Calculated properties

| Compound | Space group | Case | Theory | Remark | Result |
|---|---|---|---|---|---|
| TaRuCo2(100) surface | I4/mmm, No. 139 | film thickness 7.4 Å | GGA-PBEsol | - | electronic DOS in a window of about ±0.2 eV centered on the Fermi energy 1.222 states/eV per atom |
| ScPt7 | Fm-3m, No. 225 | neutral missing Pt atom (next to 10 Pt and 2 Sc), supercell size: 32 atoms, chemical potential limit: Pt-rich | HSE06 | doubtful: it includes the strain energy of another functional's geometry | formation energy 1.4 eV |